Compound  Case  Theory  Remark  Ge 2p binding energy relative to gas-phase GeH4 (solid referenced to the GaN valence band maximum, gas to the vacuum level) [eV]
SiO2/GaN (polar faces)  added Ge atom (bonded to 3 N at 1.99 to 2.08 Å; 0.4 Å into the GaN from the interface at the Ga face (0001) of GaN) at a Ga dangling bond (backed by three N) with Ge in place of the Ga (charge 0; 0.4 Å into the GaN from the interface at the Ga face (0001) of GaN) in a stack  PBEsol ΔSCF on HSE06 geometries  atoms' shifts narrowly missed their lab check; one small model of the interface  -8.53